LaMoPO in P4/nmm by HSE06 -> calculated Eg 0.00 eV
FeGa2Se4 in P-42m by r2SCAN -> valence-band separation Ev1 − Ev2 within the VBM spin channel 0.76 eV
Dy2HfS5 in Pnma by HSE06 (remark: 4f levels left out) -> calculated minimum direct band gap 2.00 eV, calculated Eg (with SOC) 1.96 eV, calculated Eg^dir (with SOC) 1.96 eV
RhZnSn in P4/nmm by r2SCAN -> position of the reflectivity dip 550 nm, reflectance at the dip 32 %
FrCuCoS2 in I-4m2 by r2SCAN -> magnitude of ms(Co) with SOC 2.18 μB
Ir7Pt in Fm-3m by r2SCAN -> unscreened Drude ħω_p 9.27 eV, plasmonic figure of merit −ε′/ε″ at 633 nm 0.72, solar energy absorption of an opaque layer 19 %, visible transmittance T_vis at a film thickness of 10 nm 10 %, avg. Im ε_inter for λ from 800 to 2500 nm 57
Ba6Sb2I3Cl in C2/m by r2SCAN+rVV10 -> average volume of barium atoms by Bader partitioning 31.5 Å^3, average volume of antimony atoms by Bader partitioning 57.4 Å^3, average volume of iodine atoms by Bader partitioning 53.3 Å^3, average volume of chlorine atoms by Bader partitioning 35.6 Å^3
Ba6SrZr(BO3)6 in R-3 by r2SCAN -> electron DOS effective mass 8.5 m₀, conduction band effective density of states Nc at 300 K 6.2e+20 per cm³, E_CB2 − E_CB1 0.00 eV, hole effective mass 7.6 m₀, DOS effective mass m*_DOS (holes) 15 m₀, Nv at 300 K 1.4e+21 per cm³
LaIrAsF in P4/nmm by r2SCAN -> heat of formation -2.13 eV per atom
C8H20Cu4N2O18P4 in P-1 by HSE06 -> calculated minimum direct band gap 4.03 eV
MnTi3S6 in P-31c by HSE06 -> calculated minimum direct band gap 0.58 eV
La3Pd8Au in R3m by r2SCAN -> Au 5d orbital occupancy per atom 9.7, band center ε_5d − EF of occupied Au states -4.18 eV
InTiSbO6 in P-31c by r2SCAN -> calculated Eg 3.19 eV
TlScIn2Cl6 in R-3 by r2SCAN+rVV10 -> Tl 6s orbital occupancy per atom 1.9, normalized first moment of the occupied Tl 6s projected density of states about the VBM -3.38 eV, Tl 6p orbital occupancy per atom 0.8, Sc 3d orbital occupancy per atom 1.5, In 5s orbital occupancy per atom 1.9, normalized first moment of the occupied In 5s projected density of states about the VBM -1.74 eV
CsAgGa2I8 in P-3 by r2SCAN+rVV10 -> principal EFG component Vzz at the Cs site 0.29 ×10²¹ V/m², η of the EFG at Cs 0.00, magnitude of the Cs quadrupole coupling constant 0.024 MHz, Cs NQR frequency ν_NQR (highest line) 0.005 MHz, principal EFG component Vzz at the Ag site -0.68 ×10²¹ V/m², η of the EFG at Ag 0.00
Hf2PtGe2 in C2/m by r2SCAN -> reflectivity at 450 nm 51 %, reflectivity at 550 nm 50 %, reflectivity at 633 nm 50 %, reflectivity at 650 nm 50 %